First-principles data

formula	space group	theory	result
MgAuSn₂	Cmcm, no. 63	WC	electronic density of states near the Fermi level (within about 0.2 eV) 0.414 states/eV per atom
AlCo3	Pm-3m	DFT-LDA	electronic density of states near the Fermi level (within about 0.2 eV) 1.785 states/eV per atom; mean Fermi speed 1.564 10⁵ m/s; spin polarization near the Fermi level -55.64 %; largest atomic spin magnetic moment 1.154 μB; E_MCA (positive: easy axis, negative: easy plane) 0.000 meV atom⁻¹; magnetocrystalline anisotropy constant K (K > 0 for an easy axis) 0.000 MJ/m³